First-principles data

DD-r2SCANH predicts that triclinic C6H12N2PdS4 [P-1, no. 2] has a computed minimum direct band gap of 4.726 eV.